Compound  Space group  Functional  Energy relative to the Fd-3m phase [meV/atom]
quartz-type GeO2  -  WC  -253.2
willemite-II Si3N4  I-43d  MACE-MPA-0 (machine-learned potential)  -33.04
2H-SnS2  P-3m1  PBE+D3(BJ)  -5.18